First-principles data

DFT (PBEsol) run on RuCuZn2 intermetallic in #166 finished: volume = 12.9 Å³ per atom
DFT-LDA run on Ti2WAl9 in Fmmm finished: volume = 14.8 Å³ per atom